Computed values

At the HSE06-D3(BJ)//r2SCAN+rVV10 level, the reaction Co* + 2 Cl* + 2 CH4(g) → Co(CH3)2(g) + 2 HCl(g) at the added Co atom (originally bonded to 4 Cl) on CoCl2(10-14) slab with one more CoCl2 unit (cell area 1.49 nm²) (remark: r2SCAN+rVV10 missed its lab check on which materials etch) shows an energy of the overall reaction per atom removed of 5.42 eV.